First-principles data

1. Sr2ZrTiO6 [I4/m, No. 87]: vdW-DF-cx (remark: doubtful: it includes the strain energy of another functional's geometry) energy of mixing from SrTiO3 and SrZrO3 in the I4/mcm structure 8.456 meV/atom